{"compound": "La5Ga4Al", "space_group": "P4/mmm", "method": "MACE-MPA-0 (machine-learned potential)", "modulus of rigidity (Hill average) [GPa]": 23.34, "VRH Young's modulus [GPa]": 60.76, "C11 [GPa]": 66.61, "C12 [GPa]": 42.73, "C13 [GPa]": 43.61, "C33 [GPa]": 66.52}